Simulation summary

We ran optB88-vdW on the neutral Al self-interstitial (Al_i) in ordered Hf0.5Zr1.5AlC [P3m1, no. 156] (supercell size: 32 atoms) and found that its mean density of states in a window of roughly ±0.4 eV centred on EF is 0.330 states/eV per atom.
When the neutral Ta vacancy (V_Ta) (site 3 of 3) in ordered Ta0.4375Nb0.5625 [Pm-3m, no. 221] (supercell size: 32 atoms) is calculated with optB86b-vdW, the mean density of states in a window of roughly ±0.4 eV centred on EF is 1.223 states/eV per atom.